{"compound": "Ta2Fe3Ge", "space_group": "P63/mmc, no. 194", "method": "r2SCAN meta-GGA", "density [g/cm³]": 12.22, "energy relative to competing phases [meV per atom]": -39, "atomisation energy per atom [eV/atom]": 5.87, "N(E_F) [per eV per atom]": 0.88}